At the PET-OMAD-S+D3(BJ) (machine-learned potential) level, trigonal ordered In0.5Ga0.5Se (P-3m1) shows an E_f of -0.45 eV atom⁻¹. According to DFT-PBEsol, TaBi2SbO10 (P4mm) has an E_f of -1.16 eV atom⁻¹. According to PET-OMat-S+D3(BJ) (machine-learned potential), Sn4S3Se5 (Cm) (Cm order with 33% unlike pairs) has an E_f of -0.43 eV atom⁻¹. According to DFT-PBE, hexagonal Co12 P4 Sb3 Zn2 (P-6) has an E_f of -0.24 eV atom⁻¹. According to PBE+D3(BJ), trigonal Ga2 In2 Se3 Te1 (P3m1) has an E_f of -0.41 eV atom⁻¹. At the DFT-r2SCAN level, orthorhombic As1 In2 N1 (Pmn21) shows an E_f of -0.07 eV atom⁻¹. At the rSCAN level, tetragonal ordered PbS0.5Se0.5 (P4/mmm) (remark: doubtful: it includes the strain energy of another functional's geometry) shows an E_f of -0.68 eV atom⁻¹. At the MACE-MPA-0 (machine-learned potential) level, rhombohedral In1 O4 Sc1 Zn1 (R3m) shows an E_f of -2.33 eV atom⁻¹. At the PET-OMAD-S (machine-learned potential) level, SnGe2SeTe2 (P3m1) shows an E_f of -0.21 eV atom⁻¹. At the DFT-PBE level, orthorhombic Ag3 Hg3 Sn2 (Pmm2) (remark: doubtful: it includes the strain energy of another functional's geometry) shows an E_f of 0.10 eV atom⁻¹. According to DFT-PBEsol, LiHV2O6 (R3) has an E_f of -2.02 eV atom⁻¹. According to AM05, Ta2Mo2GeSi7 (Imm2) has an E_f of -0.54 eV atom⁻¹. At the DFT-PBEsol level, PbSi5C6 (P31m) shows an E_f of 0.11 eV atom⁻¹. Experimentally, NbN (phase not stated) has a formation enthalpy of -59 kcal/mol (298 K). According to DFT-PBE, cubic NbN (niobium nitride) (Fm-3m) has an E_f of -0.99 eV atom⁻¹. According to PET-OMat-S (machine-learned potential), cubic Cd3 N1 Zn1 (Pm-3m) has an E_f of 0.48 eV atom⁻¹. According to DFT-PBEsol, cubic dicalcium germanide has an E_f of -0.61 eV atom⁻¹. At the SevenNet-l3i5 (machine-learned potential) level, rhombohedral Al1 Ga1 In1 Sc1 Se6 (R3) shows an E_f of -0.79 eV atom⁻¹. At the SevenNet-0 (machine-learned potential) level, orthorhombic Ba1 Hf1 O6 Sr1 Zr1 (Pmmm) shows an E_f of -3.33 eV atom⁻¹. At the DFT (LDA) level, hexagonal Hf1 Mo1 N2 (P-6m2) (remark: doubtful: it includes the strain energy of another functional's geometry) shows an E_f of -1.54 eV atom⁻¹. According to DFT (LDA), rhombohedral Al1 In3 N1 Sb3 (R3m) has an E_f of -0.01 eV atom⁻¹. According to PET-MAD-S 1.6 (machine-learned potential), Ta3V3GaGe (R3) has an E_f of -0.23 eV atom⁻¹. According to DFT-PBE, tetragonal O6 Te1 W1 (P4mm) has an E_f of -1.43 eV atom⁻¹. According to DFT-r2SCAN, gamma-TaNO has an E_f of -2.16 eV atom⁻¹. Experimentally, In2O3 (R-3c) has a formation enthalpy of -925.92 kJ/mol, or -1.9193 eV/atom (α, 298 K). At the DFT (LDA) level, rhombohedral indium oxide (remark: doubtful: it includes the strain energy of another functional's geometry) shows an E_f of -1.80 eV atom⁻¹. According to DFT (LDA), InGaSeTe (Ima2) (remark: doubtful: it includes the strain energy of another functional's geometry) has an E_f of -0.36 eV atom⁻¹. At the PBE+U level, cubic Mg1 Mn4 Ni3 O12 (Im-3) shows an E_f of -1.65 eV atom⁻¹. At the PBE+D3(BJ) level, tetragonal As1 Ga4 P2 Sb1 (P-42m) shows an E_f of -0.26 eV atom⁻¹. As measured, LiBr (Fm-3m) has a formation enthalpy of -350.2 kJ/mol (298 K). According to PET-OMAD-S+D3(BJ) (machine-learned potential), zinc-blende lithium bromide has an E_f of -1.74 eV atom⁻¹. At the optB88-vdW level, HfSnGeSiS8 (P2) (remark: doubtful: it includes the strain energy of another functional's geometry) shows an E_f of -0.79 eV atom⁻¹. According to SevenNet-l3i5 (machine-learned potential), MgSnO2 (P4mm) (remark: doubtful: it includes the strain energy of another functional's geometry) has an E_f of -1.75 eV atom⁻¹. At the DFT-PBEsol level, rhombohedral Al1 Ga2 In1 O6 (R3) (R3 order with 23% unlike pairs) shows an E_f of -2.15 eV atom⁻¹. At the PBE+D3(BJ) level, hexagonal S4 Ta1 Ti1 (P-6m2) shows an E_f of -1.21 eV atom⁻¹.